Computed values

YCo3Pt2 in P6/mmm; DFT (r2SCAN); cell volume per atom 16 Å3/atom